First-principles data

We ran DFT-LDA on Te2Se (R3m) (+2.4% biaxial strain in the (0001) plane) and found that its theoretical smallest valence-to-conduction band gap at the same k-point is 0.617 eV.
When HfTaInAl (P4mm, tetragonal) is calculated with HSE06 hybrid DFT, the second-order elastic constant C33 is 210.4 GPa, the second-order elastic constant C44 is 93.84 GPa, the Poisson's ratio (Voigt–Reuss–Hill average) is 0.270, the polycrystalline P-wave velocity is 4.533 km/s, the aggregate shear-wave velocity VS is 2.543 km/s and the θD from the mean sound velocity is 316.4 K.
We ran r2SCAN meta-GGA on AgCd2AlTe4 (I-42m) (at 3 GPa) and found that its average volume per atom is 31.0 A^3/atom.
When CsRbTe (P4/nmm, tetragonal) is calculated with DFT (PBEsol), the average volume per atom is 53.3 A^3/atom.